WC predicts that B2 FeSi (remark: doubtful: it includes the strain energy of another functional's geometry) has an energy relative to the P213 structure of 14.92 meV/atom.